{"formula": "tetragonal potassium tin iodide", "sg": "#127", "xc": "HSE06", "theoretical minimum direct energy gap [eV]": 0.83}
{"formula": "perovskite PrMnO₃", "xc": "r2SCAN+U", "remark": "4f moments left out", "max. atomic moment [μ_B]": 3.37, "net magnetization [T]": 0.76, "spin polarization ratio at the Fermi energy (absolute value) [%]": 100, "energy of the lowest non-ferromagnetic order relative to the ferromagnetic state [meV per magnetic atom]": 6.7}